Computed values

[v2-sregTM] ZrB2 (zirconium boride), film, in (10-11) orientation,, with a thickness of about 13 Å: work function = 4.17 eV
[r²SCAN] NiTeS (space group P3m1), sheet, 1 layer (remark: doubtful): work function = 4.46 eV
[r²SCAN] TaWMo2, (010) film, about 9 Å thick (on the ordered crystal's own axes), with Ru for the outermost Mo: work function = 4.61 eV
[HISS+SOC] SrLaSi4(100) slab (space group I-4m2), 6.6 Å thick: work function = 3.46 eV
[r²SCAN] BaMnRuP2 (space group I-4m2), (100) surface, 7.8 Å film: work function = 3.81 eV
[r²SCAN] BaPdGa, film, in (110) orientation,, about 10 Å thick, orientation given in the ordered crystal's axes, with calcium in place of the outermost barium: work function = 2.64 eV
[HSEsol] InAlSe3, arsenic dopant on a selenium site (next to 3 Al) in a sheet, 8.33% As-doped (remark: doubtful): work function = 6.56 eV
[LDA] Ag4SnSb (space group P4/mmm), (101) surface, 13.6 Å film: work function = 4.71 eV
[r²SCAN+SOC] YAuCuIn(110) slab (space group F-43m), 4.8 Å thick: work function = 3.77 eV
[MS1] Ni3Si4(010) slab (space group C2/m), 7.2 Å thick: work function = 5.00 eV
[LDA] HfTiSi, film, in (101) orientation,, approximately 10 Å thick, indexed in the unit cell of the ordered structure: work function = 2.70 eV
[PBEsol] Ba2EuReO6(110) slab (space group Fm-3m), 8.9 Å thick (remark: not the ground state): work function = 2.98 eV